DFT results

[DFT-LDA] CdCl2-type cobalt(II) chloride, freestanding sheet, layer number N = 1: energy of cleavage = 0.2 J/m2
[rVV10] SnBiSbTe4 (#160), freestanding sheet, layer count 2: energy of cleavage = 0.4 J/m2